Calculated properties

Formula  System  Method  Remark  Bond dissociation enthalpy at 298 K [kJ/mol]
gas-phase reaction AlMe2(OAc) → AlMe2 + OAc  -  CCSD(T)//PBE0-D3(BJ)  not checked against measurements; the program warned about an electronic state  592.2
gas-phase reaction Cd(NEtMe)2 → Cd(NEtMe) + NEtMe  -  CCSD(T)//PBE0-D3(BJ)  not checked against measurements; the program warned about an electronic state  227.6
gas-phase reaction Fe(C6H6)(chd) → Fe(C6H6) + chd  chd: 1,3-cyclohexadiene  CCSD(T)//PBE0-D3(BJ)  not checked against measurements; a large T1 diagnostic; the program warned about an electronic state  294.4